We ran r²SCAN+rVV10 with HSE06 band edges on substitutional C on the B site (C_{B}) in hexagonal BN (remark: this method missed its lab check on levels) and found that its zero phonon line (hole capture at charge 0) is 3.47 eV, its relaxation energy (hole capture at charge 0) is 0.34 eV, its mean phonon energy (hole capture at charge 0) is 169 meV, its lower bound on the Huang Rhys factor (hole capture at charge 0) is 2.0, its classical barrier to nonradiative capture (hole capture at charge 0) is 7.08 eV and its emission width at 300 K (hole capture at charge 0) is 0.57 eV.
When substitutional H on the O site (H_{O}) in alpha-quartz GeO2 (space group P3121) is calculated with DFT-HSE06 (remark: a charge may not be stable; this method missed its lab check on levels), the zero phonon line (hole capture at charge 0) is 4.55 eV, the relaxation energy (hole capture at charge 0) is 1.89 eV, the mean phonon energy (hole capture at charge 0) is 51 meV, the classical barrier to nonradiative capture (hole capture at charge 0) is 0.93 eV, the emission peak if radiative (hole capture at charge 0) is 2.65 eV and the emission width at 300 K (hole capture at charge 0) is 0.84 eV.
When substitutional Sb on the Al site (Sb_{Al}) in zinc blende AlP is calculated with r²SCAN with HSE06 band edges, the zero phonon line (hole capture at charge +1) is 1.21 eV, the relaxation energy (hole capture at charge +1) is 0.31 eV, the mean phonon energy (hole capture at charge +1) is 41 meV, the lower bound on the Huang Rhys factor (hole capture at charge +1) is 7.5, the classical barrier to nonradiative capture (hole capture at charge +1) is 0.66 eV and the emission width at 300 K (hole capture at charge +1) is 0.33 eV.
We ran r²SCAN with HSE06 band edges + a polaron self-interaction correction on substitutional La on the Al site (La_{Al}) in ordered Ga0.125Al0.875N (space group Cm) (chemically ordered alloy, 2a site, 4 N neighbors, mean bond length 1.90 Å) and found that its zero phonon line (electron capture at charge +1) is 4.33 eV, its relaxation energy (electron capture at charge +1) is 0.66 eV, its mean phonon energy (electron capture at charge +1) is 68 meV, its lower bound on the Huang Rhys factor (electron capture at charge +1) is 9.8, its classical barrier to nonradiative capture (electron capture at charge +1) is 5.06 eV and its emission width at 300 K (electron capture at charge +1) is 0.54 eV.
When an Au interstitial (Au_{i}) in bixbyite Y2O3 is calculated with r²SCAN with HSE06 band edges (remark: a lower state may be missing; the carriers may be the host's own; an unsure finite-size correction), the zero phonon line (electron capture at charge +3) is 4.46 eV, the relaxation energy (electron capture at charge +3) is 1.42 eV, the mean phonon energy (electron capture at charge +3) is 64 meV, the lower bound on the Huang Rhys factor (electron capture at charge +3) is 22.3, the classical barrier to nonradiative capture (electron capture at charge +3) is 1.61 eV and the emission width at 300 K (electron capture at charge +3) is 0.77 eV.
We ran DD-RSH-CAM on substitutional Sn on the P site (Sn_{P}) in zinc blende InP (space group F-43m) (remark: a charge may not be stable; this method missed its lab check on levels) and found that its zero phonon line (electron capture at charge 0) is 0.77 eV, its relaxation energy (electron capture at charge 0) is 0.23 eV, its mean phonon energy (electron capture at charge 0) is 25 meV, its lower bound on the Huang Rhys factor (electron capture at charge 0) is 9.3, its classical barrier to nonradiative capture (electron capture at charge 0) is 0.32 eV and its emission peak if radiative (electron capture at charge 0) is 0.54 eV.
When substitutional Br on the O site (Br_{O}) in monoclinic HfO2 (4e site, 3 Hf + 1 O neighbors, mean distance 2.19 Å) is calculated with DD-RSH-CAM (remark: a lower state may be missing; this method missed its lab check on levels), the zero phonon line (hole capture at charge 0) is 5.97 eV, the relaxation energy (hole capture at charge 0) is 0.95 eV, the mean phonon energy (hole capture at charge 0) is 65 meV, the lower bound on the Huang Rhys factor (hole capture at charge 0) is 14.6, the classical barrier to nonradiative capture (hole capture at charge 0) is 6.65 eV and the emission peak if radiative (hole capture at charge 0) is 5.02 eV.
We ran DD-RSH-CAM on substitutional Zr on the Mg site (Zr_{Mg}) in sellaite (MgF2) and found that its zero phonon line (hole capture at charge +1) is 8.44 eV, its relaxation energy (hole capture at charge +1) is 1.86 eV, its mean phonon energy (hole capture at charge +1) is 65 meV, its lower bound on the Huang Rhys factor (hole capture at charge +1) is 28.4, its classical barrier to nonradiative capture (hole capture at charge +1) is 5.85 eV and its emission peak if radiative (hole capture at charge +1) is 6.59 eV.
When substitutional W on the B site (W_{B}) in cubic BAs is calculated with DFT-HSE06, the zero phonon line (hole capture at charge -1) is 0.99 eV, the relaxation energy (hole capture at charge -1) is 0.13 eV, the mean phonon energy (hole capture at charge -1) is 41 meV, the classical barrier to nonradiative capture (hole capture at charge -1) is 1.36 eV, the emission peak if radiative (hole capture at charge -1) is 0.85 eV and the emission width at 300 K (hole capture at charge -1) is 0.21 eV.
We ran DD-RSH-CAM on substitutional C on the O site (C_{O}) in B4 ZnO and found that its zero phonon line (electron capture at charge +4) is 2.15 eV, its relaxation energy (electron capture at charge +4) is 1.20 eV, its mean phonon energy (electron capture at charge +4) is 47 meV, its lower bound on the Huang Rhys factor (electron capture at charge +4) is 25.6, its classical barrier to nonradiative capture (electron capture at charge +4) is 0.19 eV and its emission peak if radiative (electron capture at charge +4) is 0.94 eV.
When a Mg interstitial (Mg_{i}) in t-ZrO2 is calculated with DD-RSH-CAM (remark: a lower state may be missing; this method missed its lab check on levels), the zero phonon line (hole capture at charge +1) is 5.83 eV, the relaxation energy (hole capture at charge +1) is 1.06 eV, the mean phonon energy (hole capture at charge +1) is 70 meV, the lower bound on the Huang Rhys factor (hole capture at charge +1) is 15.0, the classical barrier to nonradiative capture (hole capture at charge +1) is 5.37 eV and the emission peak if radiative (hole capture at charge +1) is 4.77 eV.
We ran DFT-HSE06 on substitutional Ce on the Al site (Ce_{Al}) in alpha-Al2O3 (remark: not checked against measurements) and found that its zero phonon line (electron capture at charge +1) is 4.27 eV, its relaxation energy (electron capture at charge +1) is 1.15 eV, its mean phonon energy (electron capture at charge +1) is 96 meV, its lower bound on the Huang Rhys factor (electron capture at charge +1) is 12.0, its classical barrier to nonradiative capture (electron capture at charge +1) is 2.11 eV and its emission peak if radiative (electron capture at charge +1) is 3.11 eV.
We ran r²SCAN with HSE06 band edges on Au on a lattice site (Au_{Ge}) in diamond-cubic Ge (space group Fd-3m) (remark: an unsure finite-size correction; this method missed its lab check on levels) and found that its zero phonon line (electron capture at charge 0) is 0.40 eV.
When substitutional Ag on the Sn site (Ag_{Sn}) in cassiterite (SnO2) is calculated with DFT-HSE06, the zero phonon line (electron capture at charge 0) is 1.46 eV, the relaxation energy (electron capture at charge 0) is 0.91 eV, the mean phonon energy (electron capture at charge 0) is 75 meV, the lower bound on the Huang Rhys factor (electron capture at charge 0) is 12.0 and the classical barrier to nonradiative capture (electron capture at charge 0) is 0.08 eV.
We ran r²SCAN with HSE06 band edges on substitutional Fe on the Ga site (Fe_{Ga}) in ZnInGaO4 (space group R3m) (remark: this method missed its lab check on levels) and found that its zero phonon line (electron capture at charge +1) is 1.67 eV, its relaxation energy (electron capture at charge +1) is 0.88 eV, its mean phonon energy (electron capture at charge +1) is 79 meV, its lower bound on the Huang Rhys factor (electron capture at charge +1) is 11.2, its classical barrier to nonradiative capture (electron capture at charge +1) is 0.18 eV and its emission width at 300 K (electron capture at charge +1) is 0.65 eV.
We ran DFT-HSE06 on substitutional Zn on the Si site (Zn_{Si}) in 3C-SiC (space group F-43m) (remark: a charge may not be stable) and found that its zero phonon line (hole capture at charge -2) is 1.34 eV, its relaxation energy (hole capture at charge -2) is 0.31 eV, its mean phonon energy (hole capture at charge -2) is 66 meV, its lower bound on the Huang Rhys factor (hole capture at charge -2) is 4.7, its classical barrier to nonradiative capture (hole capture at charge -2) is 0.87 eV and its emission peak if radiative (hole capture at charge -2) is 1.03 eV.
When substitutional Fe on the Ge site (Fe_{Ge}) in ordered Ge0.25Si0.75 (space group P-4m2) (ordered alloy) is calculated with r²SCAN with HSE06 band edges (remark: this method missed its lab check on levels), the zero phonon line (hole capture at charge -1) is 0.70 eV, the relaxation energy (hole capture at charge -1) is 0.14 eV, the mean phonon energy (hole capture at charge -1) is 28 meV, the lower bound on the Huang Rhys factor (hole capture at charge -1) is 5.1, the classical barrier to nonradiative capture (hole capture at charge -1) is 0.53 eV and the emission width at 300 K (hole capture at charge -1) is 0.21 eV.
We ran r²SCAN+rVV10 with HSE06 band edges on a C interstitial (C_{i}) in ordered In0.75Al0.25As (space group P-43m) (ordered alloy) (remark: a lower state may be missing) and found that its zero phonon line (hole capture at charge 0) is 0.63 eV and its relaxation energy (hole capture at charge 0) is 0.42 eV.
When substitutional Ru on the La site (Ru_{La}) in A-La2O3 is calculated with DFT-HSE06, the zero phonon line (hole capture at charge -1) is 3.07 eV, the relaxation energy (hole capture at charge -1) is 1.03 eV, the mean phonon energy (hole capture at charge -1) is 56 meV, the lower bound on the Huang Rhys factor (hole capture at charge -1) is 18.5, the classical barrier to nonradiative capture (hole capture at charge -1) is 1.01 eV and the emission peak if radiative (hole capture at charge -1) is 2.04 eV.
We ran r²SCAN with HSE06 band edges on Mo on Ta's site in Ta3N5 (space group Cmcm) (on the 8f site with 6 N neighbours at a mean 2.09 Å) (remark: a charge may not be stable) and found that its zero phonon line (hole capture at charge 0) is 1.77 eV, its relaxation energy (hole capture at charge 0) is 0.46 eV, its mean phonon energy (hole capture at charge 0) is 72 meV, its lower bound on the Huang Rhys factor (hole capture at charge 0) is 6.4, its classical barrier to nonradiative capture (hole capture at charge 0) is 0.92 eV and its emission width at 300 K (hole capture at charge 0) is 0.46 eV.
When Sb on Ti's site in Pb2ZrTiO6 (space group R3m) is calculated with DD-RSH-CAM (remark: this method missed its lab check on levels), the zero phonon line (hole capture at charge 0) is 3.22 eV, the relaxation energy (hole capture at charge 0) is 0.80 eV, the mean phonon energy (hole capture at charge 0) is 79 meV, the classical barrier to nonradiative capture (hole capture at charge 0) is 1.82 eV, the emission peak if radiative (hole capture at charge 0) is 2.42 eV and the emission width at 300 K (hole capture at charge 0) is 0.62 eV.
We ran DD-RSH-CAM on W on Li's site in ferroelectric LiNbO3 (space group R3c) (remark: an unsure finite-size correction) and found that its zero phonon line (hole capture at charge +4) is 4.11 eV, its relaxation energy (hole capture at charge +4) is 1.47 eV, its mean phonon energy (hole capture at charge +4) is 79 meV, its lower bound on the Huang Rhys factor (hole capture at charge +4) is 18.6, its classical barrier to nonradiative capture (hole capture at charge +4) is 1.18 eV and its emission peak if radiative (hole capture at charge +4) is 2.64 eV.
We ran r²SCAN with HSE06 band edges on substitutional Cu on the Al site (Cu_{Al}) in MgAl2O4 spinel (remark: this method missed its lab check on levels) and found that its zero phonon line (electron capture at charge 0) is 3.72 eV, its relaxation energy (electron capture at charge 0) is 1.16 eV, its mean phonon energy (electron capture at charge 0) is 74 meV, its lower bound on the Huang Rhys factor (electron capture at charge 0) is 15.6, its classical barrier to nonradiative capture (electron capture at charge 0) is 1.42 eV and its emission width at 300 K (electron capture at charge 0) is 0.73 eV.
When substitutional Bi on the As site (Bi_{As}) in B3 AlAs is calculated with DD-RSH-CAM (remark: not converged with the cell's size), the zero phonon line (electron capture at charge +1) is 2.04 eV, the relaxation energy (electron capture at charge +1) is 0.22 eV, the mean phonon energy (electron capture at charge +1) is 40 meV, the lower bound on the Huang Rhys factor (electron capture at charge +1) is 5.5, the classical barrier to nonradiative capture (electron capture at charge +1) is 3.83 eV and the emission peak if radiative (electron capture at charge +1) is 1.82 eV.